Computed values

gas-phase protolysis Rh(C2H4)2(acac) + CH3OH → Rh(C2H4)2(CH3O) + Hacac, Hacac: acetylacetone (enol), acac: acetylacetonate; collision-limit rate theory on ωB97M-V//ωB97X-D3(BJ) (remark: this method missed its lab check on rates; no saddle was found, and the real rate may be far lower); base-10 logarithm of an upper limit to the limiting high-pressure rate constant k<sub>∞</sub> in cm³ molecule⁻¹ s⁻¹ at 100 °C: -26.5; base-10 logarithm of an upper limit to the limiting high-pressure rate constant k<sub>∞</sub> in cm³ molecule⁻¹ s⁻¹ at 200 °C: -22.5; base-10 logarithm of an upper limit to the limiting high-pressure rate constant k<sub>∞</sub> in cm³ molecule⁻¹ s⁻¹ at 300 °C: -19.8; base-10 logarithm of an upper limit to the limiting high-pressure rate constant k<sub>∞</sub> in cm³ molecule⁻¹ s⁻¹ at 400 °C: -18.0
BH<sub>2</sub>OC(CH<sub>3</sub>)(CHC(CH<sub>3</sub>)(O)) surface species on Ir(111); r2SCAN+rVV10//rev-vdW-DF2 (remark: the same calculation in rev-vdW-DF2 missed its lab check on binding energies; some starts fell apart, so it may be short-lived); ΔG of adsorption at 200 °C and a pressure of 10 Pa, harmonic adsorbate model: -1.35 eV; ΔG of adsorption at 300 °C and a pressure of 10 Pa, harmonic adsorbate model: -1.05 eV; ΔG of adsorption at 400 °C and a pressure of 10 Pa, harmonic adsorbate model: -0.76 eV
amorphous Al<sub>2</sub>O<sub>3</sub> surface with an OH density of 7.2 nm⁻², reaction [C4H9O3P]H* + HfCl4 → [C4H9O3P]HfCl3* + HCl at a full inhibitor layer of butylphosphonic acid (bound by BuPO3H2 + OH* → PC4H10O3* + H2O; 5.4 per nm²), 1.11 nm² cell, gas at 10 Pa; transition-state theory on optB88-vdW//r2SCAN+rVV10 (remark: not checked against measurements; a product has no bond to the surface, and might desorb; from a constrained structure, not a true saddle; one patch of a glass that a learned potential made; other bonds change too; the reference layer relaxed to a lower form; the slab has a lower form; the top may be a constrained point on the way into the layer; with estimated vibrations); log10 of the net turnover frequency in s⁻¹ at 150 °C, neglecting competing reactions: -3.3; log10 of the net turnover frequency in s⁻¹ at 250 °C, neglecting competing reactions: -2.7; log10 of the net turnover frequency in s⁻¹ at 350 °C, neglecting competing reactions: -2.3
hydroxylated monoclinic HfO2(001), with 7.6 bridging OH per nm², band of the antisymmetric Si-C stretch of CH3 bonded to Si (mixed with the rock of CH3 bonded to Si; one mode per cell) at the reacting site after the step O-H* + SiMe3(NMe2) → O-SiMe3* + HNMe2, 1.1 nm² cell; r2SCAN+rVV10 (remark: the product may have lower forms); d<sub>avg</sub> of the bonds involved in the stretching mode: 1.868 Å; Cartesian harmonic force constant k coupling the two atoms along their bond: 14.7 eV/Å²; share of the assigned vibration in the band: 50 %
polar o-phase (Pca21) Hf<sub>0.5</sub>Zr<sub>0.5</sub>O<sub>2</sub> (010) film with 8 layers of metal ions and vacuum on both sides, polar axis c, Hf and Zr in alternate planes, with 2 H2O taken up on each face per 27 Å² cell; r2SCAN+rVV10 (remark: not checked against measurements; sensitive to the arrangement of H; the k-mesh can miss a band edge); mean ionization potential (IP) of the top and bottom surfaces: 7.01 eV; depth of the conduction band minimum below the vacuum level, averaged over both faces: 2.42 eV; calculated electronic band gap (counting any surface states): 4.6 eV
a free-standing (101) film of 6 cation layers cut from rutile (P42/mnm) TiO2, 2×1 cell, with 2 × (O replaced by 2 F) on each face per 50 Å² cell; PBEsol on r2SCAN+rVV10 geometries (remark: not checked against measurements; these methods wrongly put other TiO2 phases below rutile); energy relative to the bulk rutile (P42/mnm) phase and free HF and H2O at 0 K: -13.9 meV per cation
appearance of O⁺ from gaseous HfO<sub>2</sub> under electron impact (co-products: HfO + 2 e⁻); PBE0-D3(BJ)//ωB97X-D3(BJ) (remark: not checked against measurements); minimum energy thermochemically required for the reaction at 0 K: 19.27 eV
HexSH adsorbed on amorphous Si2N2O with 1.7 NH2, 3.4 OH and 3.4 NH per nm², coverage 0.85 per nm², intact; HSE06-D3//r2SCAN+rVV10 (remark: not checked against measurements; one small patch, and a learned potential made the glass; the surface is metastable, as it has a lower form); energy of adsorption, negative when adsorption is favorable: -0.90 eV
the gas-phase reaction ReCp(CO)2(PEt3) → ReCp(CO)2 + PEt3; ωB97M-V//PBE0-D3(BJ) (remark: not checked against measurements); bond dissociation enthalpy at 298 K: 300.5 kJ mol⁻¹; ΔG (298 K, 1 bar): 240 kJ mol⁻¹; ΔG (500 K, 1 bar): 198 kJ mol⁻¹; ΔG (700 K, 1 bar): 155 kJ mol⁻¹
H⁻ + HCHO⁺ ion-pair channel of gas-phase OCH<sub>3</sub> under electron impact, parent molecule: methoxy radical; B2GP-PLYP-D3(BJ)//ωB97X-D3(BJ) (remark: not checked against measurements); minimum energy thermochemically required for the reaction at 0 K: 11.18 eV
Ta (elemental tantalum) (Im-3m, #229), Ni<sub>i</sub>; optB86b-vdW on r2SCAN geometries (remark: not checked against measurements); heat of solution of Ni from bulk nickel: 2.60 eV
reaction intermediate of TaI<sub>5</sub> + BH<sub>3</sub> → TaHI<sub>4</sub> + BH<sub>2</sub>I (ligand exchange, gas phase), singlet, with both the old and the new bonds; PBE0-D3(BJ)//ωB97X-D3(BJ) (remark: not checked against measurements); enthalpy relative to the separated reactants at 298 K: -95.0 kJ mol⁻¹
V_O in TiN(111)/a-HfO<sub>2</sub>/TiN(111) with 5.2 additional O/nm², 1.6 Å from the electrode's outer plane at interface 2, at a site bonded to 3 Hf + 3 Ti, 8.6×10¹³ per cm²; r2SCAN meta-GGA (remark: one site in one model); Bader charge transfer from defect to electrode, in electrons gained by the electrode: 0.59; shortest Ti-Ti distance across the vacancy: 2.95 Å
amorphous HfO<sub>2</sub> capacitor with Ti<sub>3</sub>AlC(001) electrodes, O atom (bonded to 3 Hf at 1.97 to 2.08 Å; 4.1 Å into the amorphous HfO2 from the electrode's outer plane) in a stack; PBEsol ΔSCF on r2SCAN geometries (remark: atoms' shifts narrowly missed their lab check; one small model of the interface; the stack's own moments are left out; the shift's zero is unsure by a few tenths of an eV); O 1s binding energy shift relative to the average in amorphous HfO<sub>2</sub> at 3 to 5.5 Å from the metal: -0.21 eV; initial-state shift of the oxygen 1s binding energy from its average in the amorphous HfO<sub>2</sub> at distances of 3 to 5.5 Å from the metal: -0.23 eV; screening contribution to the O 1s binding energy shift relative to the average at 3–5.5 Å from the metal in amorphous HfO<sub>2</sub>: 0.02 eV
oxygen vacancy in amorphous In–Ga–O (In:Ga = 1:1), 180-atom sample no. 7; HISS (remark: a learned potential made the glass; not checked against measurements; corrected for the glass's own relaxation); minimax barrier for long-range diffusion starting at the lowest-energy site, charge state +2: 1.61 eV
interstitial H atom in a stack of orthorhombic Hf<sub>0.5</sub>Zr<sub>0.5</sub>O<sub>2</sub> sandwiched between W(001) electrodes, 1.5 Å from the electrode's outer plane at interface 2, 7.5×10¹³ per cm²; HSE06 hybrid DFT (remark: one site in one model; not checked against measurements); E^f at E<sub>F</sub> of the metal electrode, vs. H<sub>2</sub> molecules: -0.86 eV
aqueous-phase scission of the molybdenum–oxygen bond in MoO<sub>2</sub>(OH)-OMoO<sub>2</sub>OH (a molecular model for MoO<sub>3</sub>) by the OH⁻ ion, 3 further explicit waters, etchant at 1 mol/L, hydrolysis; LC-ωPBE-D3(BJ)/SMD//B3LYP-D4 (remark: this method missed its lab check; the metal has fewer neighbors than in many solids, so may react far more easily than its film; the metal may hold too few waters; ωB97M-V's barriers on metals are below measured ones; forms with a further bridge, which can be much lower, were left out); Δ‡G at 25 °C (greatest increase from the reactants or any preceding local minimum): 26.0 kJ mol⁻¹; per-bond log10 TST rate (rate in s⁻¹) for 1 M etchant at T = 25 °C: 8.2
1,3-CHD* → cyclo[CH<sub>2</sub>CHCHCHCHCH]* + H* on the Co(0001) surface, chd: 1,3-cyclohexadiene; harmonic transition-state theory on RPBE//rev-vdW-DF2; log10(k<sub>1</sub>/s⁻¹), forward step, T = 200 °C: 11.3; log10(k<sub>1</sub>/s⁻¹), forward step, T = 300 °C: 11.6; log10(k<sub>1</sub>/s⁻¹), forward step, T = 400 °C: 11.8; base-10 logarithm of the per-site reverse rate constant in s⁻¹ at 300 °C and unit coverages: 7.4; log10 of the probability of reaction per surface impingement from the gas at 300 °C: -6.5
D022 Al3V (I4/mmm); PBEsol + Boltzmann transport with electron-phonon scattering (remark: the same calculation in r2SCAN missed its lab check on Hall coefficients for a constant mean free path); weak-field ordinary Hall coefficient at 295 K with the magnetic field along the a axis: -55.4 ×10⁻¹⁰ m³/C; initial slope dρ_H/dB of the ordinary Hall resistivity at 295 K for B ∥ c (negative if electron-like): 72.1 ×10⁻¹⁰ m³/C; ordinary Hall effect (OHE) coefficient averaged over orientations at 295 K (weak field, negative for electrons): -12.9 ×10⁻¹⁰ m³/C; phonon-limited Hall mobility at 295 K from direction-averaged transport coefficients: 41 cm²/Vs
4H-carborundum, nearest-neighbor Si<sub>C</sub>–V<sub>C</sub> pair, 4H polytype, charge +1, spin 1/2, on the quasi-cubic site of C and the quasi-cubic site of C, about C1 symmetry, nucleus: Si with 2 C at 1.89 Å and 2 Si at 2.20 to 2.56 Å, 3.2 Å from the atom with the most spin; PBEsol on HSE06 geometries (remark: the isotropic part lacks core polarization); ²⁹Si isotropic hyperfine coupling constant: -185 MHz; anisotropic part b of the silicon-29 hyperfine interaction (where A∥ = a + 2b): -9.24 MHz
C–Cs pair (neutral atoms, isolated), lowest electronic state found, spin-unrestricted; scalar-relativistic r2SCAN; expectation value of the total spin-squared operator S² at r = 0.45 Å: 0.76; expectation value of the total spin-squared operator S² at r = 0.5 Å: 0.76; expectation value of the total spin-squared operator S² at r = 0.6 Å: 0.76; expectation value of the total spin-squared operator S² at r = 0.7 Å: 0.75; expectation value of the total spin-squared operator S² at r = 0.8 Å: 0.75; expectation value of the total spin-squared operator S² at r = 0.9 Å: 0.75
organosilicate glass (SiCOH) with 25% of its bridges as Si-CH<sub>2</sub>-Si (Si<sub>32</sub>C<sub>16</sub>O<sub>48</sub>H<sub>32</sub> model), one Xe atom, at one cell's bottleneck, in a ring of 11 Si, 3 C and 8 O atoms, centred 1.23 Å from the nearest atom of the undisturbed glass, closest contact Xe to H 2.44 Å; PBE0-D3(BJ) on r2SCAN+rVV10 geometries (remark: not checked against measurements; the glass is a bond-switching model); permeation energy barrier ΔE<sub>perm</sub> (top of the easiest pathway through the glass, with the free gas as zero): 2.32 eV; bottleneck energy of the easiest diffusion path through the glass, relative to the most stable site: 2.76 eV
rutile tin(IV) oxide, P<sub>O</sub>, charge +5, P relaxed off the site, like an interstitial beside a vacancy, no free-carrier scattering, 1e20 defects/cm³; r2SCAN + T-matrix and Boltzmann transport (remark: this method missed its lab check on dopants that give free carriers; the defect's scattering is probably a little low; its structure depends on the supercell's size); ⟨τ<sub>ph</sub>-def⁻¹⟩ at 1.5 THz: 30 ns⁻¹; ⟨τ<sub>ph</sub>-def⁻¹⟩ at 2 THz: 210 ns⁻¹; ⟨τ<sub>ph</sub>-def⁻¹⟩ at 3 THz: 250 ns⁻¹; ⟨τ<sub>ph</sub>-def⁻¹⟩ at 4 THz: 220 ns⁻¹; ⟨τ<sub>ph</sub>-def⁻¹⟩ at 6 THz: 250 ns⁻¹; ⟨τ<sub>ph</sub>-def⁻¹⟩ at 8 THz: 230 ns⁻¹
ligand exchange between [SiF<sub>2</sub>(OH)<sub>3</sub>]⁻ and HF yielding [SiF<sub>3</sub>(OH)<sub>2</sub>]⁻ and H<sub>2</sub>O in aqueous solution; r2SCAN-D4/SMD//B3LYP-D4 with no outer waters (remark: not checked against measurements, and ωB97M-V/SMD's mean absolute error on binding constants is 8.1 log units); logarithm of the equilibrium constant (log_10 K) at 25 °C: 8.3
reaction Mo(CH2CHCH2)4(g) + (CH3)2NNH2(g) → Mo(s) + 11/3 CH3CHCH2(g) + CH3NCH2(g) + HCN(g); ωB97M-V with measured sublimation enthalpies (remark: this method missed its lab check); ΔH_298K for the reaction: -1.65 eV
an adlayer of CO on Mo/N-terminated β-Mo2N(001), 1.08 nm² cell; RPBE//rev-vdW-DF2 (remark: not checked against measurements; a forced packing, past saturation); average adsorption energy per adsorbate at a coverage of 15.7 nm⁻² (negative if bound): -0.23 eV
SiH<sub>3</sub>Cl on the Si-terminated (111) surface of C54-phase TiSi<sub>2</sub>; detailed balance with unit sticking on r2SCAN+rVV10//rev-vdW-DF2 (remark: the same calculation in rev-vdW-DF2 missed its lab check on binding energies; a pose with a barely broken bond is lower; some starts fell apart, so it may be short-lived); lg(k<sub>des</sub>/s⁻¹) at T = 200 °C: 12.3; lg(k<sub>des</sub>/s⁻¹) at T = 300 °C: 12.7; lg(k<sub>des</sub>/s⁻¹) at T = 400 °C: 12.9
the gas-phase reaction Ti(NMe2)(OMe)3 → TiH(OMe)3 + MeN=CH2; CCSD(T)//PBE0-D3(BJ) (remark: not checked against measurements); ΔH<sub>rxn</sub> at 298 K: 186.8 kJ mol⁻¹
otherwise bare Si<sub>0.75</sub>Ge<sub>0.25</sub>(001)-2×1, reaction Cl* + H* → HCl(g) (recombinative desorption) at neighbouring atoms of two dimers in one row (Si-Cl and Si-H), 2.41 nm² cell; rev-vdW-DF2//r2SCAN+rVV10 (remark: r2SCAN+rVV10 missed its lab check on barriers; no saddle was found; one random arrangement of the alloy); activation barrier: 2.43 eV
Au1 In1 Sr1 (Pnma, #62), r2SCAN structure, axes b < a < c; HSE06 hybrid DFT; ballistic conductance per unit area across the (001) plane: 0.288 ×10¹⁵ S/m²; ballistic conductance per unit area across the (100) plane: 0.226 ×10¹⁵ S/m²; ballistic conductance per unit area across the (010) plane: 0.302 ×10¹⁵ S/m²; ballistic conductance per unit area across the (110) plane: 0.289 ×10¹⁵ S/m²; ballistic conductance per unit area across the (101) plane: 0.263 ×10¹⁵ S/m²; ballistic conductance per unit area across the (011) plane: 0.310 ×10¹⁵ S/m²
atomic H adsorbed on bare hexagonal La2O3(0001), coverage 0.83 per nm²; r2SCAN+rVV10; distortion energy of the surface on adsorption: 1.23 eV; interaction energy between the distorted adsorbate and distorted surface: -2.04 eV; nonlocal vdW term of the adsorption energy: -0.07 eV; change in zero-point vibrational energy on adsorption: 0.28 eV; ω<sub>max</sub> of the adsorbate (harmonic): 3555 cm-1
a-In–Ga–Zn–O with cation ratio In:Ga:Zn = 1:3:2, Ga atom (bonded to 4 O; 2.80 Å from the defect) at an O vacancy holding one H (charge -1; as H on metal; the missing O was bonded to 1 In and 2 Ga; nearest metals Ga at 1.8 Å, Ga at 2.0 Å, Ga at 2.8 Å, In at 3.0 Å and Zn at 3.3 Å); r2SCAN meta-GGA (remark: such values missed their lab check; a learned potential made the glass; metals trap two of the electrons, and in HSE06 such forms are almost never as stable as charge +1; includes a lasting rearrangement of the glass); gallium-71 quadrupolar coupling C_Q: -15.6 MHz; electric-field-gradient (EFG) asymmetry η: 0.52